Simulation summary

SrMoTeO6 (P312)
functional: r2SCAN
remark: without LO-TO splitting
top zone-centre optical mode: 703 cm-1